{"compound": "HfNbCN", "space_group": "P3m1", "method": "WC", "electronic DOS in a window of about ±0.4 eV centered on the Fermi energy [states/eV per atom]": 0.194}
{"compound": "SnS2", "space_group": "Fd-3m", "system": "(001) surface, 7.8 Å film", "method": "PET-MAD-S 1.6 (machine-learned potential)", "surface energy γ [J/m²]": 0.4}
{"compound": "HfTaS₂Se₂", "space_group": "Pm", "method": "PBE", "electronic DOS in a window of about ±0.4 eV centered on the Fermi energy [states/eV per atom]": 0.344}
{"compound": "Mg₂TiGeO₆", "space_group": "R3", "method": "PBE", "remark": "doubtful: it includes the strain energy of another functional's geometry", "E_form [eV/atom]": -2.5}
{"compound": "Ba₂SrTi₃O₉", "space_group": "Cmmm", "method": "r²SCAN", "E_form [eV/atom]": -3.5}
{"compound": "Pb₂SSe(110)", "space_group": "P4/mmm", "system": "12.0 Å thin film", "method": "PET-MAD-S 1.6 (machine-learned potential)", "surface energy γ [J/m²]": 0.2}
{"compound": "W₂MoSi₆(100)", "space_group": "C2/m", "system": "15.7 Å thin film", "method": "PBE", "WF [eV]": 4.5}
{"compound": "SnGeO4", "space_group": "Cmmm", "system": "(010) surface, 13.1 Å film", "method": "PBE", "electron affinity [eV]": 6.4}